Computed values

InGaZnO$_{4}$ (amorphous), Zn atom (neighbours O at 1.87, 1.92, 1.94 and 2.13 Å; nearest metal Zn at 3.05 Å), pristine structure from quench run 8 / r²SCAN ΔSCF (remark: not checked against measurements; a learned potential made the glass) / Zn 2p core-level binding energy shift relative to the Zn average in the defect-free film: -0.47 eV